Simulation summary

SiH3CH3 adsorbed on silicon-terminated PtSi(011) (lattice axes b < a < c) with a precoverage of 5.1 F per nm² (1.58 nm² cell) was studied in rev-vdW-DF2 (remark: this method missed its lab check on clean surfaces; it may split as it lands), where its chemisorption or physisorption energy (negative if bound) equals -0.40 eV.
Within HSE06 ΔSCF on r²SCAN+rVV10 geometries, an N atom (in C8H25N4Zr; bonded to H, 2 C and Zr) of reacted Zr(NMe2)4 (turned into C8H25N4Zr (with H from the slab, on O)) on Si0.5Ge0.5(100), with OH on each dimer's Si and H on its Ge, on alternate sides of the row (coverage 0.82 per nm²) (remark: not checked against measurements; one random arrangement of the alloy; other products may be lower) is found to have a change in N 1s binding energy from that of N bonded to 2 C and Zr in tetrakis(dimethylamino)zirconium vapour of 1.51 eV.
An O atom (bonded to 3 In and 1 Zn; 2.93 Å from the defect) at an O vacancy holding two H (charge +2; as one H on metal and a hydroxyl; the missing O was bonded to 3 In; nearest metals In at 2.0 Å, In at 2.3 Å, In at 2.7 Å, Zn at 2.8 Å and In at 3.5 Å) in amorphous InZnO_x (In/Zn = 5/1) was studied in HSE06 on r²SCAN geometries (remark: such values missed their lab check; a learned potential made the glass), where its ¹⁷O C_Q equals 1.35 MHz.
an extra Mg atom in borophosphosilicate glass with 3 B and 2 P per 14 Si (charge +2, mean over cells' lowest sites) was studied in r2SCAN (remark: the glass is a bond-switching model), where its atoms-in-molecules (AIM) charge on Mg equals 1.79 e and its total spin magnetic moment equals 0.0 Bohr magnetons.
The Zr_Ga–Zn_Ga pair in monoclinic Ga2O3 (charge +1, spin 1/2, on the Ga site with 4 O at a mean 1.84 Å and the Ga site with 6 O at a mean 2.00 Å, about C1 symmetry, nucleus: O with 2 Ga at 1.90 to 2.02 Å and 1 Zn at 1.98 Å, with the most spin) was studied in DD-PBE0 on HSE06 geometries, where its ¹⁷O isotropic hyperfine coupling constant equals -73.7 MHz, its ¹⁷O anisotropic hfi parameter (A∥ − a)/2 equals -111 MHz, its CQ(¹⁷O) equals -9.60 MHz and its net spin within the atom's Voronoi cell equals 0.707 electrons.
Within r2SCAN, the C_O–Al_Si pair in α-quartz SiO2 (in its lowest form at each charge) (remark: depends on the cell's size; not checked against measurements) is found to have a defect relaxation volume in charge state +1 at EF = E_VBM of 4.2 Å3, a ΔV_rel (q = +1, EF = EC) of 19.1 Å3, a strain derivative of the defect formation energy, dE_f/dε, for biaxial tension in the (001) plane, q = +1, EF at the VBM of -76 meV/%, a strain derivative of the defect formation energy for uniaxial stress along [100] (tensile strain positive), charge state +1, EF at the VBM, minimum over defect orientations of -98 meV/% and a max. dE_f/dε over orientations (uniaxial stress ∥ [100], tensile ε > 0, q = +1, EF = E_VBM) of 59 meV/%.
A vacancy of Zr in ZrSiO4 (I41/amd) (net spin 0 μB at charge -2 and 1 μB at charge -3) was studied in DD-r²SCAN (remark: a lower electronic state was found; one charge is never the lowest (negative U); the carrier changes its orbital on the way; one vibration describes it poorly; such barriers missed their lab check, and real ones can be far lower), where its electron capture barrier from Marcus theory (initial charge state -2) equals 0.07 eV, its classical barrier to hole trapping by the defect in charge state -3, from configuration-coordinate curves equals 0.12 eV and its Marcus barrier height for hole trapping at the defect with charge -3 equals 0.12 eV.
the gas-phase ligand exchange Al(CH3CH(CH3)O)(CH3)2 + Ga(CH3)3 → Al(CH3)3 + Ga(CH3CH(CH3)O)(CH3)2 was studied in ωB97M-V//ωB97X-D3(BJ) (remark: not checked against measurements), where its ΔH of reaction at 298 K equals 57.3 kJ mol⁻¹, its Gibbs free energy of the products relative to the reactants at 100 °C and 1 bar equals 60.4 kJ mol⁻¹, its Gibbs free energy of the products relative to the reactants at 200 °C and 1 bar equals 61.0 kJ mol⁻¹, its Gibbs free energy of the products relative to the reactants at 300 °C and 1 bar equals 61.6 kJ mol⁻¹ and its Gibbs free energy of the products relative to the reactants at 400 °C and 1 bar equals 62.2 kJ mol⁻¹.
The Ni_La defect in A-La2O3 (charge -2, spin 1/2, about C1 symmetry, nucleus: La with 7 O at 2.37 to 2.74 Å and 1 Ni at 3.00 Å, 3.0 Å from the atom with the most spin) was studied in HSE06 (remark: hardly checked against measurements for such a metal; the isotropic part lacks core polarization), where its ¹³⁹La isotropic hyperfine coupling constant equals -6.35 MHz and its axial component T of the ¹³⁹La A-tensor (A∥ = a_iso + 2T) equals -0.69 MHz.
The band of the antisymmetric Ta-Cl stretch of Cl bonded to Mo and Ta (mixed with the symmetric Mo-Cl stretch of Cl bonded to three Mo; one mode per cell) at the reacting site after the step TaCl5 → TaCl4* + Cl* on bare Mo(110) (1.1 nm² cell) was studied in rev-vdW-DF2 (remark: such values missed their lab check in r2SCAN+rVV10; the product may have lower forms), where its harmonic frequency equals 303 cm⁻¹.
Within r2SCAN, an O atom (bonded to 1 In, 1 Ga and 1 Zn; 3.10 Å from the defect) at an O vacancy holding two H (charge 0; as two H on metals; the missing O was bonded to 2 Ga and 1 Zn; nearest metals Ga at 1.7 Å, Zn at 2.6 Å, Ga at 2.6 Å, Ga at 3.1 Å and Ga at 3.1 Å) in a-In–Ga–Zn–O with cation ratio In:Ga:Zn = 1:2:1 (remark: not checked against measurements; a learned potential made the glass; includes a lasting rearrangement of the glass; with the core hole its sign may differ) is found to have an initial-state chemical shift of the O 1s binding energy from its mean in the defect-free film of -1.09 eV and an initial-state oxygen 1s core-electron binding energy minus that of the same atom without the defect of -0.40 eV.
SiCl3CH3(a) → SiCl2CH3(a) + Cl(a) on the Si-terminated (110) face of Mo5Si3 was studied in rev-vdW-DF2 (remark: this method missed its lab check), where its transition-state energy relative to the adsorbed reactant equals 0.58 eV and its ETS relative to the gas-phase reactant equals 0.16 eV.
a V_Si(H)_3 complex in the near-interface region of Si2N2O on Si(001) (3.5 Å into the Si from interface 1) was studied in TASK (remark: one site in one model; one charge is only metastable; includes a wider rearrangement of the stack; an unsure charge correction; the same calculation in HSE06 missed its lab check), where its energy of the 0/-1 charge transition level above the valence-band maximum of silicon equals 1.22 eV.
Within r²SCAN+rVV10, a gain peak (mostly the Si-H stretch of SiH2 bonded to two O; the lower in wavenumber of 2 such) in the infrared difference spectrum (after less before, reacting groups only, field normal to the surface, 20 cm-1 line width) of the step O-H* + O-SiH2(NHtBu)* → (O)2SiH2* + tBuNH2 (earlier: SiH2(NHtBu)2 binds at O-H and loses NHtBu as tBuNH2) on InGaZnO4 (amorphous, surface OH: 6.9 nm⁻²) (1.2 nm² cell) (remark: such values missed their lab check in r2SCAN+rVV10; one small patch, and a learned potential made the glass; the product may have lower forms) is found to have a harmonic frequency of 2112 cm⁻¹.
The Li_i–Pt_Si pair in Si (charge 0, spin 1/2, about C1 symmetry, nucleus: Pt with 4 Si at 2.34 to 2.36 Å and 1 Li at 2.50 Å, part of the defect and with the most spin) was studied in HSE06 (remark: transition-metal guests' couplings missed their lab check; the ground state is unsure; much of the isotropic part may be the PAW potential's error; the orbital term is left out, and may be large), where its platinum-195 hyperfine interaction principal value of least magnitude equals 196 MHz, its ¹⁹⁵Pt hyperfine A-tensor eigenvalue of intermediate magnitude equals -408 MHz, its largest-magnitude principal value of the ¹⁹⁵Pt hyperfine tensor equals -790 MHz and its ¹⁹⁵Pt isotropic hyperfine constant from core spin polarization equals -163 MHz.
Within r²SCAN+rVV10, the band of the O-H stretch of hydrogen-bonded OH bonded to two Hf (one mode per cell) at the reacting site before the step O-H* + AlEt3 → O-AlEt2* + C2H6 on hydroxylated m-HfO2(-111) (2.3 terminal OH and 2.3 μ-OH per nm²) (1.3 nm² cell) is found to have a mean bond distance of the stretching bonds of 0.997 Å, a Cartesian IFC between the bonded atoms in the bond direction of 34.0 eV/Å² and a HB length (H...O) of 1.73 Å.
the breaking of the Si-N bond of the SiN_x model cluster Si(NH2)2F-NHSiH3 by the H3PO4/H3O⁺ pair in water (3 further explicit waters, etchant at 1 mol/L, its parts already together, associative path) was studied in r²SCAN-D4/SMD//B3LYP-D4 (remark: this method missed its lab check), where its ΔG(TS4) vs. separated reactants (H transfer, 25 °C) equals -82.5 kJ mol⁻¹ and its Gibbs free energy of TS6 (Si-N bond cleavage) relative to the separated reactants at 25 °C equals -83.7 kJ mol⁻¹.
the reaction CH3CH2CH3* → CH3CH2CH2* + H* on Al-terminated NiAl(100) was studied in rev-vdW-DF2 (remark: this method missed its lab check), where its transition-state energy relative to the adsorbed reactant equals 0.93 eV and its ETS relative to the gas-phase reactant equals 0.65 eV.
Solute Cd atoms in Ti-Al compound TiAl3 (I4/mmm) (rich limits set by the pure elements or spontaneous vacancies, ignoring other compounds) was studied in optB86b-vdW on r²SCAN geometries (remark: the same calculation in r2SCAN missed its lab check; this route is in doubt), where its activation energy for Al-vacancy-mediated diffusion at equilibrium under Ti-rich conditions, referenced to the most stable site equals 2.52 eV and its activation energy for Al-vacancy-mediated diffusion at equilibrium under Al-rich conditions, referenced to the most stable site equals 3.06 eV.
Within rev-vdW-DF2//r²SCAN+rVV10, the reaction Ti(NH3)* + 4 F* → Ti vacancy + TiF4(NH3)(g) at a top Ti atom (originally bonded to 4 O and 2 F) on fluorinated anatase TiO2(101) (10.3 F nm⁻²) (1.16 nm² cell) (remark: not checked against measurements) is found to have a desorption energy (E_des) of the etch product of 2.77 eV.
the gas-phase dissociative electron attachment e⁻ + NiCl2(NCMe) → NiCl(NCMe) + Cl⁻ (NCMe: acetonitrile) was studied in CCSD(T)//ωB97X-D3(BJ) (remark: not checked against measurements), where its 0 K thermochemical threshold energy equals -0.64 eV.
the reaction SiHCl3* → SiHCl2* + Cl* on Si-terminated tetragonal WSi2(112) precovered with 14.5 Si per nm² (1.24 nm² cell) was studied in harmonic transition-state theory on rev-vdW-DF2 (remark: this method missed its lab check on clean surfaces' barriers; the surface itself rearranges; an adsorbed state may be short-lived; the search may have missed a lower arrangement of the layer; the saddle is mainly another motion than the bond's breaking), where its base-10 logarithm of the per-site reverse rate constant in s⁻¹ at 300 °C and unit coverages equals -3.1.
the gas-phase dissociation SbCl2(OSiMe3)⁺ → SbCl2 + OSiMe3⁺ (rearranged) was studied in ωB97M-V//ωB97X-D3(BJ) (remark: not checked against measurements), where its dissociation energy at 0 K equals 0.59 eV.
Within PBEsol on r²SCAN geometries, Si migration by the interstitial mechanism in MoP (P-6m2) (remark: not checked against measurements) is found to have an Em along [001] of 0.94 eV, an activation energy for migration in three dimensions of 1.16 eV and a highest saddle-point energy along the Si diffusion path relative to bulk Si of 5.59 eV.